Calculated properties

| Formula | System | Method | Shortest nonbonded distance from adsorbate N to surface Sn [Å] | Largest change in N-N bond length on adsorption [Å] |
|---|---|---|---|---|
| N2 on a fluorinated rutile SnO2(110) slab with 4.7 terminal and 4.7 bridging F per square nanometre | molecular adsorption, coverage 0.78 nm⁻² | r²SCAN+rVV10 | 3.65 | 0.000 |